Calculations on Ni8SiGe7 (R3, no. 146) with LDA (remark: doubtful: it includes the strain energy of another functional's geometry) yield a NiSi–NiGe mixing energy (P213 endmembers as reference) of 5.275 meV/atom.